Simulation summary

Q: What does mBEEF give for MgV4C2Sb (P-6m2)?
A: The DOS near E_F (about ±0.2 eV) is 0.722 states/eV per atom.